Ga₃Sc₃YN₇ (R3m, rhombohedral); GGA-PBEsol; heat of formation: -1.18 eV atom⁻¹
Zn₂VLa (P4/mmm, tetragonal), on the lattice of LaMnZn2; RPBE (remark: doubtful); density of states N(E) averaged over approximately E_F ± 0.2 eV: 1.004 states/eV per atom
SnGeS₂ (Pmn2₁, orthorhombic), at 2 GPa; PBEsol0; calculated lowest direct bandgap: 2.269 eV
Ta₂SiGe (Pmmm, orthorhombic); WC (remark: doubtful: it includes the strain energy of another functional's geometry); heat of formation: -0.18 eV atom⁻¹